Q: What does r2SCAN + Boltzmann transport give for SiC/Cu(100) interface with fcc Cu and a thin melt-quenched SiC layer (layer of 45 atoms per nm², mean of 2 samples, 102 Å² surface cell) (remark: this method missed its lab check; a learned potential made the layer)?
A: The non-specularity 1 − p of electron scattering (0 if specular) is 0.971 and the (ρ_film − ρ0)·t/2 for a thick film with two identical surfaces is 11.08 μΩ cm nm.

Task: estimate the r2SCAN + Boltzmann transport result for Si-terminated C54 TiSi2(010) with a flat, clean surface (cut with its top layer 0.62 Å above the next (Si) layer, primitive surface cell, with a the shortest axis and c the longest) (remark: this method missed its lab check on pure metals).
Answer: non-specularity 1 − p of electron scattering (0 if specular) 0.180, Δρ·d per surface, thick-film limit, averaged over current directions 3.49 μΩ cm nm, excess resistivity × film thickness per surface, thick-film limit, for current flow along [100] 1.51 μΩ cm nm, excess resistivity × film thickness per surface, thick-film limit, for current flow along [001] 5.47 μΩ cm nm, surface diffuseness 1 − p of the unrelaxed structure (0 = fully specular) 0.143 and resistivity increase due to surface scattering times film thickness, per surface, for thick films with specularity set to zero 19.35 μΩ cm nm

Task: estimate the PBEsol + Boltzmann transport result for bcc Mo(100) roughened by 0.5 monolayer of its own atoms on random lattice sites and then with 3.8 Cl atoms per nm², deposited at random and annealed (mean of 2 samples, 159 Å² surface cell) (remark: the same calculation in r2SCAN missed its lab check; the bare face reconstructs in this cell).
Answer: non-specularity 1 − p of electron scattering (0 if specular) 0.826 and (ρ_film − ρ0)·t/2 for a thick film with two identical surfaces 10.12 μΩ cm nm

Task: estimate the r2SCAN + Boltzmann transport result for L12 Al3Li(111) roughened by a half-monolayer strip of its own atoms between two straight steps (steps about 14.7 Å apart, 166 Å² surface cell) (remark: this method missed its lab check on pure metals).
Answer: non-specularity 1 − p of electron scattering (0 if specular) 0.763, Δρ·d per surface, thick-film limit, averaged over current directions 11.04 μΩ cm nm, thick-film resistivity increase times thickness per surface for current along [10-1], parallel to the steps 10.41 μΩ cm nm and thick-film resistivity increase times thickness per surface for current along [1-21], perpendicular to the steps 11.66 μΩ cm nm

Q: What does r2SCAN + Boltzmann transport give for D022 Al3Hf(112) with one adsorbed Cl atom per cell (116 Å² surface cell) (remark: this method missed its lab check on pure metals)?
A: The non-specularity 1 − p of electron scattering (0 if specular) is 0.854, the Δρ·d per surface, thick-film limit, averaged over current directions is 22.62 μΩ cm nm, the excess resistivity × film thickness per surface, thick-film limit, for current flow along [11-1] is 27.89 μΩ cm nm, the excess resistivity × film thickness per surface, thick-film limit, for current flow along [1-10] is 17.37 μΩ cm nm, the effective diffuse-scattering area per defect is 17.3 Å² and the defect-induced increase in the resistivity-thickness product, scaled to a defect density of 1 nm⁻² is 4.58 μΩ cm nm.

Q: What does PBEsol + Boltzmann transport give for clean and atomically smooth fcc Rh(100) surface (primitive surface cell) (remark: the same calculation in r2SCAN missed its lab check)?
A: The non-specularity 1 − p of electron scattering (0 if specular) is 0.399, the (ρ_film − ρ0)·t/2 for a thick film with two identical surfaces is 2.67 μΩ cm nm, the surface diffuseness 1 − p of the unrelaxed structure (0 = fully specular) is 0.407 and the resistivity increase due to surface scattering times film thickness, per surface, for thick films with specularity set to zero is 6.70 μΩ cm nm.

Task: estimate the LAK + Boltzmann transport result for fcc Ir(100) roughened by a half-monolayer strip of its own atoms between two straight steps (steps about 13.6 Å apart, 74 Å² surface cell) (remark: the same calculation in r2SCAN missed its lab check).
Answer: non-specularity 1 − p of electron scattering (0 if specular) 0.542, Δρ·d per surface, thick-film limit, averaged over current directions 4.07 μΩ cm nm, thick-film resistivity increase times thickness per surface for current along [011], parallel to the steps 3.08 μΩ cm nm and thick-film resistivity increase times thickness per surface for current along [01-1], perpendicular to the steps 5.07 μΩ cm nm

Task: estimate the PBEsol + Boltzmann transport result for P21/m AuAl(010) roughened by a half-monolayer strip of its own atoms between two straight steps (steps about 12.7 Å apart, 160 Å² surface cell, cell with β = 92°) (remark: the same calculation in r2SCAN missed its lab check on pure metals).
Answer: non-specularity 1 − p of electron scattering (0 if specular) 0.605, Δρ·d per surface, thick-film limit, averaged over current directions 12.14 μΩ cm nm, thick-film resistivity increase times thickness per surface for current along [100], parallel to the steps 14.14 μΩ cm nm and added resistivity times thickness per surface of a thick film (current perpendicular to [100], across the steps) 10.04 μΩ cm nm

Task: estimate the r2SCAN + Boltzmann transport result for Al-terminated L12 Al3Sc(100) under a thin melt-quenched SiO2 layer (layer of 38 atoms per nm², mean of 2 samples, 134 Å² surface cell) (remark: this method missed its lab check on pure metals; a learned potential made the layer).
Answer: non-specularity 1 − p of electron scattering (0 if specular) 0.677 and (ρ_film − ρ0)·t/2 for a thick film with two identical surfaces 18.16 μΩ cm nm

Task: estimate the r2SCAN + Boltzmann transport result for the aluminum-terminated (100) face of theta-phase CuAl2 after adsorption of one carbon atom per cell (cut with its top layer 1.09 Å above the next (Al) layer, 115 Å² surface cell) (remark: this method missed its lab check on pure metals; the bare face reconstructs in this cell; includes a change of the whole surface's reconstruction).
Answer: non-specularity 1 − p of electron scattering (0 if specular) 0.675, Δρ·d per surface, thick-film limit, averaged over current directions 9.84 μΩ cm nm, excess resistivity × film thickness per surface, thick-film limit, for current flow along [001] 8.27 μΩ cm nm, excess resistivity × film thickness per surface, thick-film limit, for current flow along [010] 11.41 μΩ cm nm, effective diffuse-scattering area per defect 23.8 Å² and defect-induced increase in the resistivity-thickness product, scaled to a defect density of 1 nm⁻² 3.47 μΩ cm nm

Task: estimate the PBEsol + Boltzmann transport result for hcp Ru(11-20) with an O coverage of 7.5 atoms/nm², randomly deposited and annealed (mean of 2 samples, 80 Å² surface cell) (remark: the same calculation in r2SCAN missed its lab check).
Answer: non-specularity 1 − p of electron scattering (0 if specular) 0.818, Δρ·d per surface, thick-film limit, averaged over current directions 6.33 μΩ cm nm, excess resistivity × film thickness per surface, thick-film limit, for current flow along [0001] 3.57 μΩ cm nm and excess resistivity × film thickness per surface, thick-film limit, for current flow along [1-100] 9.09 μΩ cm nm

Q: What does r2SCAN + Boltzmann transport give for Al/Ti-terminated D022 Al3Ti(001) with a flat, clean surface (primitive surface cell) (remark: this method missed its lab check on pure metals)?
A: The non-specularity 1 − p of electron scattering (0 if specular) is 0.115, the (ρ_film − ρ0)·t/2 for a thick film with two identical surfaces is 2.76 μΩ cm nm, the surface diffuseness 1 − p of the unrelaxed structure (0 = fully specular) is 0.098 and the resistivity increase due to surface scattering times film thickness, per surface, for thick films with specularity set to zero is 24.00 μΩ cm nm.

Task: estimate the LAK + Boltzmann transport result for Al-adsorbed NiSi(010) surface in the MnP structure, 1 Al atom per cell (114 Å² surface cell) (remark: the same calculation in r2SCAN missed its lab check on pure metals).
Answer: non-specularity 1 − p of electron scattering (0 if specular) 0.746, Δρ·d per surface, thick-film limit, averaged over current directions 16.23 μΩ cm nm, excess resistivity × film thickness per surface, thick-film limit, for current flow along [100] 12.84 μΩ cm nm, excess resistivity × film thickness per surface, thick-film limit, for current flow along [001] 19.63 μΩ cm nm, effective diffuse-scattering area per defect 39.5 Å² and defect-induced increase in the resistivity-thickness product, scaled to a defect density of 1 nm⁻² 8.59 μΩ cm nm

Q: What does r2SCAN + Boltzmann transport give for Si-terminated fluorite NiSi2(111) roughened by a half-monolayer strip of its own atoms between two straight steps (cut with its top layer 0.78 Å above the next (Ni) layer, steps about 13.2 Å apart, 100 Å² surface cell) (remark: this method missed its lab check on pure metals)?
A: The non-specularity 1 − p of electron scattering (0 if specular) is 0.559, the Δρ·d per surface, thick-film limit, averaged over current directions is 16.96 μΩ cm nm, the thick-film resistivity increase times thickness per surface for current along [10-1], parallel to the steps is 13.62 μΩ cm nm and the thick-film resistivity increase times thickness per surface for current along [1-21], perpendicular to the steps is 20.40 μΩ cm nm.

Task: estimate the LAK + Boltzmann transport result for the aluminum-terminated CsCl-type NiAl(100) surface after adsorption of one oxygen atom per cell (131 Å² surface cell) (remark: the same calculation in r2SCAN missed its lab check on pure metals).
Answer: non-specularity 1 − p of electron scattering (0 if specular) 0.251, (ρ_film − ρ0)·t/2 for a thick film with two identical surfaces 2.83 μΩ cm nm, effective diffuse-scattering area per defect 30.1 Å² and defect-induced increase in the resistivity-thickness product, scaled to a defect density of 1 nm⁻² 3.40 μΩ cm nm

Task: estimate the LAK + Boltzmann transport result for fcc Al(111) with 8.1 F atoms per nm², deposited at random and annealed (mean of 2 samples, 111 Å² surface cell) (remark: the same calculation in r2SCAN missed its lab check).
Answer: non-specularity 1 − p of electron scattering (0 if specular) 0.867 and (ρ_film − ρ0)·t/2 for a thick film with two identical surfaces 8.38 μΩ cm nm

Q: What does r2SCAN + Boltzmann transport give for Si3N4/Cu(110) interface with fcc Cu and a thin melt-quenched Si3N4 layer (layer of 51 atoms per nm², mean of 2 samples, 108 Å² surface cell) (remark: this method missed its lab check; a learned potential made the layer)?
A: The non-specularity 1 − p of electron scattering (0 if specular) is 0.734, the Δρ·d per surface, thick-film limit, averaged over current directions is 9.66 μΩ cm nm, the excess resistivity × film thickness per surface, thick-film limit, for current flow along [1-10] is 9.45 μΩ cm nm and the excess resistivity × film thickness per surface, thick-film limit, for current flow along [001] is 9.86 μΩ cm nm.

Q: What does LAK + Boltzmann transport give for pristine Si-terminated (001) surface of MnP-type PtSi (cut with its top layer 0.98 Å above the next (Si) layer, primitive surface cell) (remark: the same calculation in r2SCAN missed its lab check on pure metals)?
A: The non-specularity 1 − p of electron scattering (0 if specular) is 0.199, the Δρ·d per surface, thick-film limit, averaged over current directions is 4.90 μΩ cm nm, the excess resistivity × film thickness per surface, thick-film limit, for current flow along [010] is 7.98 μΩ cm nm, the excess resistivity × film thickness per surface, thick-film limit, for current flow along [100] is 1.89 μΩ cm nm, the surface diffuseness 1 − p of the unrelaxed structure (0 = fully specular) is 0.149 and the resistivity increase due to surface scattering times film thickness, per surface, for thick films with specularity set to zero is 24.66 μΩ cm nm.

Task: estimate the PBEsol + Boltzmann transport result for fcc-Cu(111) + 1 Cl adatom/cell (89 Å² surface cell) (remark: the same calculation in r2SCAN missed its lab check).
Answer: non-specularity 1 − p of electron scattering (0 if specular) 0.333, (ρ_film − ρ0)·t/2 for a thick film with two identical surfaces 3.85 μΩ cm nm, effective diffuse-scattering area per defect 11.8 Å² and defect-induced increase in the resistivity-thickness product, scaled to a defect density of 1 nm⁻² 1.36 μΩ cm nm

Q: What does r2SCAN + Boltzmann transport give for body-centred cubic tungsten (100) substrate with a thin melt-quenched SiC coating (layer of 44 atoms per nm², mean of 2 samples, 161 Å² surface cell) (remark: this method missed its lab check; a learned potential made the layer; the bare face reconstructs in this cell)?
A: The non-specularity 1 − p of electron scattering (0 if specular) is 0.552 and the (ρ_film − ρ0)·t/2 for a thick film with two identical surfaces is 10.74 μΩ cm nm.

Q: What does PBEsol with spin–orbit coupling + Boltzmann transport give for Os2Al3-type Os2Al3(110) with a flat, clean surface (primitive surface cell) (remark: the same calculation in r2SCAN missed its lab check on pure metals)?
A: The non-specularity 1 − p of electron scattering (0 if specular) is 0.325, the Δρ·d per surface, thick-film limit, averaged over current directions is 19.32 μΩ cm nm, the excess resistivity × film thickness per surface, thick-film limit, for current flow along [1-10] is 5.77 μΩ cm nm, the excess resistivity × film thickness per surface, thick-film limit, for current flow along [001] is 32.86 μΩ cm nm, the surface diffuseness 1 − p of the unrelaxed structure (0 = fully specular) is 0.260 and the resistivity increase due to surface scattering times film thickness, per surface, for thick films with specularity set to zero is 59.43 μΩ cm nm.

Task: estimate the r2SCAN + Boltzmann transport result for Al-terminated D513 Ni2Al3(0001) with a flat, clean surface (cut with its top layer 1.44 Å above the next (Al) layer, primitive surface cell) (remark: this method missed its lab check on pure metals).
Answer: non-specularity 1 − p of electron scattering (0 if specular) 0.081, (ρ_film − ρ0)·t/2 for a thick film with two identical surfaces 1.49 μΩ cm nm, surface diffuseness 1 − p of the unrelaxed structure (0 = fully specular) 0.078 and resistivity increase due to surface scattering times film thickness, per surface, for thick films with specularity set to zero 18.36 μΩ cm nm

Task: estimate the PBEsol + Boltzmann transport result for clean PdSi(010) surface (MnP-type structure) (primitive surface cell) (remark: the same calculation in r2SCAN missed its lab check on pure metals).
Answer: non-specularity 1 − p of electron scattering (0 if specular) 0.448, Δρ·d per surface, thick-film limit, averaged over current directions 10.49 μΩ cm nm, excess resistivity × film thickness per surface, thick-film limit, for current flow along [100] 7.99 μΩ cm nm, excess resistivity × film thickness per surface, thick-film limit, for current flow along [001] 12.99 μΩ cm nm, surface diffuseness 1 − p of the unrelaxed structure (0 = fully specular) 0.440 and resistivity increase due to surface scattering times film thickness, per surface, for thick films with specularity set to zero 23.39 μΩ cm nm

Task: estimate the r2SCAN + Boltzmann transport result for bcc Mo(211) under a thin melt-quenched SiO2 layer deposited with about 4 extra O atoms per nm² (layer of 43 atoms per nm², mean of 2 samples, 146 Å² surface cell) (remark: this method missed its lab check; a learned potential made the layer).
Answer: non-specularity 1 − p of electron scattering (0 if specular) 0.733, Δρ·d per surface, thick-film limit, averaged over current directions 8.41 μΩ cm nm, excess resistivity × film thickness per surface, thick-film limit, for current flow along [1-1-1] 7.42 μΩ cm nm and excess resistivity × film thickness per surface, thick-film limit, for current flow along [01-1] 9.39 μΩ cm nm